Computed values

According to r2SCAN on HSE06 geometries, the B vacancy in zinc-blende BN (charge 0, spin 3/2, about Td symmetry, nucleus: B with 4 N at 1.56 Å, 2.88 Å from the atom with the most spin, mean of 12 alike) has a quadrupole coupling eQVzz/h of ¹¹B of 0.01 MHz and a net spin on the atom (in its Voronoi cell) of -0.002 electrons.